First-principles data

## dissociation step *CH3C(C)CH → *CH3CC + *CH on the (110) facet of CoAl terminated by both Al and Co
harmonic transition-state theory on rev-vdW-DF2 results
remark: this method missed its lab check on barriers
base-10 logarithm of the forward reaction rate constant in s⁻¹ at 200 °C: 6.2
base-10 logarithm of the forward reaction rate constant in s⁻¹ at 300 °C: 7.4
base-10 logarithm of the forward reaction rate constant in s⁻¹ at 400 °C: 8.3
log10 of the site-normalized backward rate constant in s⁻¹ at unit coverages, 300 °C: 2.4

## CH2NH2* → CH2NH* + H* on Ru/Si-terminated RuSi(110) with the CsCl structure
harmonic transition-state theory on RPBE//rev-vdW-DF2 results
base-10 logarithm of the forward reaction rate constant in s⁻¹ at 200 °C: 1.0
base-10 logarithm of the forward reaction rate constant in s⁻¹ at 300 °C: 3.1
base-10 logarithm of the forward reaction rate constant in s⁻¹ at 400 °C: 4.6
log10 of the site-normalized backward rate constant in s⁻¹ at unit coverages, 300 °C: 6.0

## the reaction HCHO* → HCO* + H* on Al/Ir-terminated IrAl(110)
harmonic transition-state theory on rev-vdW-DF2 results
remark: this method missed its lab check on barriers
base-10 logarithm of the forward reaction rate constant in s⁻¹ at 200 °C: 7.9
base-10 logarithm of the forward reaction rate constant in s⁻¹ at 300 °C: 8.9
base-10 logarithm of the forward reaction rate constant in s⁻¹ at 400 °C: 9.5
log10 of the site-normalized backward rate constant in s⁻¹ at unit coverages, 300 °C: 2.1
log10 of the reactive sticking probability at 300 °C: 0.0

## surface reaction CH2CO_ads → CH2C_ads + O_ads on single-crystal Mo(110)
harmonic transition-state theory on rev-vdW-DF2 results
remark: this method missed its lab check on barriers
base-10 logarithm of the forward reaction rate constant in s⁻¹ at 200 °C: 8.7
base-10 logarithm of the forward reaction rate constant in s⁻¹ at 300 °C: 9.5
base-10 logarithm of the forward reaction rate constant in s⁻¹ at 400 °C: 10.1
log10 of the site-normalized backward rate constant in s⁻¹ at unit coverages, 300 °C: -5.0
log10 of the reactive sticking probability at 300 °C: 0.0

## reaction Rh(C2H4)2(Cp)* → Rh(cyclo[CCHCHCHCH])(C2H4)2* + H* on Rh(111) precovered with 1.3 (Cp) per nm², 1.57 nm² of surface per periodic cell
harmonic transition-state theory on RPBE//rev-vdW-DF2 results
remark: may be too fast, as any rise to the separated fragments isn't counted; the reactant is unbound in this method, so this means little
base-10 logarithm of the forward reaction rate constant in s⁻¹ at 200 °C: 8.4
base-10 logarithm of the forward reaction rate constant in s⁻¹ at 300 °C: 9.2
base-10 logarithm of the forward reaction rate constant in s⁻¹ at 400 °C: 9.8

## dissociation step *CHOH → *CH + *OH on the (110) facet of CoSi2 terminated by both Co and Si
harmonic transition-state theory on r²SCAN+rVV10//rev-vdW-DF2 results
remark: the same calculation in rev-vdW-DF2 missed its lab check on barriers
base-10 logarithm of the forward reaction rate constant in s⁻¹ at 200 °C: 6.8
base-10 logarithm of the forward reaction rate constant in s⁻¹ at 300 °C: 7.8
base-10 logarithm of the forward reaction rate constant in s⁻¹ at 400 °C: 8.5
log10 of the site-normalized backward rate constant in s⁻¹ at unit coverages, 300 °C: -6.2

## MoSi2(10-11) surface reaction HCO* → CH* + O* (hexagonal crystal structure, Si-terminated slab)
harmonic transition-state theory on RPBE//rev-vdW-DF2 results
base-10 logarithm of the forward reaction rate constant in s⁻¹ at 200 °C: 8.2
base-10 logarithm of the forward reaction rate constant in s⁻¹ at 300 °C: 9.1
base-10 logarithm of the forward reaction rate constant in s⁻¹ at 400 °C: 9.7
log10 of the site-normalized backward rate constant in s⁻¹ at unit coverages, 300 °C: -1.3

## reaction of adsorbed RuF5 with adsorbed Al to form adsorbed RuF4 and adsorbed AlF on the Al-terminated (100) facet of RuAl
harmonic transition-state theory on optB88-vdW//rev-vdW-DF2 results
remark: the same calculation in rev-vdW-DF2 missed its lab check on barriers; the saddle is only one stage's, and another may be higher; DFT didn't follow the whole path
lg(kf/s⁻¹) at 200 °C, site-normalised, unit coverages: 9.7
lg(kf/s⁻¹) at 300 °C, site-normalised, unit coverages: 10.2
lg(kf/s⁻¹) at 400 °C, site-normalised, unit coverages: 10.6
log10 of the site-normalized backward rate constant in s⁻¹ at unit coverages, 300 °C: -7.0

## surface decomposition of CH2OH* to CHOH* + H* on the Si termination of TiSi2(111) in the C54 phase
harmonic transition-state theory on r²SCAN+rVV10//rev-vdW-DF2 results
remark: the same calculation in rev-vdW-DF2 missed its lab check on barriers
base-10 logarithm of the forward reaction rate constant in s⁻¹ at 200 °C: 4.6
base-10 logarithm of the forward reaction rate constant in s⁻¹ at 300 °C: 6.0
base-10 logarithm of the forward reaction rate constant in s⁻¹ at 400 °C: 7.1
log10 of the site-normalized backward rate constant in s⁻¹ at unit coverages, 300 °C: 9.8

## surface reaction IrF2_ads → IrF_ads + F_ads on single-crystal Ir(111)
harmonic transition-state theory on rev-vdW-DF2 results
remark: this method missed its lab check on barriers
base-10 logarithm of the forward reaction rate constant in s⁻¹ at 200 °C: 10.7
base-10 logarithm of the forward reaction rate constant in s⁻¹ at 300 °C: 10.9
base-10 logarithm of the forward reaction rate constant in s⁻¹ at 400 °C: 11.1
log10 of the site-normalized backward rate constant in s⁻¹ at unit coverages, 300 °C: 8.3

## *NH3 → *NH2 + *H on the Al/Rh-terminated RhAl(110) facet
harmonic transition-state theory on optB88-vdW//rev-vdW-DF2 results
remark: the same calculation in rev-vdW-DF2 missed its lab check on barriers
base-10 logarithm of the forward reaction rate constant in s⁻¹ at 200 °C: 3.1
base-10 logarithm of the forward reaction rate constant in s⁻¹ at 300 °C: 4.8
base-10 logarithm of the forward reaction rate constant in s⁻¹ at 400 °C: 5.9
log10 of the site-normalized backward rate constant in s⁻¹ at unit coverages, 300 °C: 3.4
log10 of the reactive sticking probability at 300 °C: -3.8

## *BBB → *B2 + *B on the Co/Si-terminated CoSi(100) facet
harmonic transition-state theory on r²SCAN+rVV10//rev-vdW-DF2 results
remark: the same calculation in rev-vdW-DF2 missed its lab check on barriers; the surface itself rearranges; an adsorbed atom has sunk below the surface; the saddle has no imaginary mode on a rigid slab; the slab's lower magnetic state isn't used
base-10 logarithm of the forward reaction rate constant in s⁻¹ at 200 °C: 2.0
base-10 logarithm of the forward reaction rate constant in s⁻¹ at 300 °C: 4.0
base-10 logarithm of the forward reaction rate constant in s⁻¹ at 400 °C: 5.3

## dissociation step *CH3C(CH3)NCCH2 → *CH3C(CH3)NC + *CH2 on the (111) facet of NiSi terminated by both Ni and Si
harmonic transition-state theory on optB88-vdW//rev-vdW-DF2 results
remark: the same calculation in rev-vdW-DF2 missed its lab check on barriers
base-10 logarithm of the forward reaction rate constant in s⁻¹ at 200 °C: 5.5
base-10 logarithm of the forward reaction rate constant in s⁻¹ at 300 °C: 6.9
base-10 logarithm of the forward reaction rate constant in s⁻¹ at 400 °C: 7.8
log10 of the site-normalized backward rate constant in s⁻¹ at unit coverages, 300 °C: 3.4

## surface reaction CH2OH(ads) → CHOH(ads) + H(ads) on the Mo/N-terminated (001) plane of β-Mo2N
harmonic transition-state theory on r²SCAN+rVV10//rev-vdW-DF2 results
remark: the same calculation in rev-vdW-DF2 missed its lab check on barriers; the program warned about an electronic state
base-10 logarithm of the forward reaction rate constant in s⁻¹ at 200 °C: 6.3
base-10 logarithm of the forward reaction rate constant in s⁻¹ at 300 °C: 7.5
base-10 logarithm of the forward reaction rate constant in s⁻¹ at 400 °C: 8.3
log10 of the site-normalized backward rate constant in s⁻¹ at unit coverages, 300 °C: 6.9

## the reaction Ru(Me-amd)* + O* → Ru(CH3NC(CH2)NCH3)* + OH* on Ru(10-11), Me-amd: N,N'-dimethylacetamidinate
harmonic transition-state theory on optB88-vdW//rev-vdW-DF2 results
remark: the same calculation in rev-vdW-DF2 missed its lab check on barriers; the barrier may be too low, as DFT didn't follow the whole path
lg(kf/s⁻¹) at 200 °C, site-normalised, unit coverages: 3.8
lg(kf/s⁻¹) at 300 °C, site-normalised, unit coverages: 5.4
lg(kf/s⁻¹) at 400 °C, site-normalised, unit coverages: 6.6
log10 of the site-normalized backward rate constant in s⁻¹ at unit coverages, 300 °C: 7.1

## the reaction AlH3I* → AlH2I* + H* on Al-terminated θ-CuAl2(001)
harmonic transition-state theory on rev-vdW-DF2 results
remark: this method missed its lab check on barriers
base-10 logarithm of the forward reaction rate constant in s⁻¹ at 200 °C: 6.9
base-10 logarithm of the forward reaction rate constant in s⁻¹ at 300 °C: 8.0
base-10 logarithm of the forward reaction rate constant in s⁻¹ at 400 °C: 8.9
log10 of the site-normalized backward rate constant in s⁻¹ at unit coverages, 300 °C: 10.1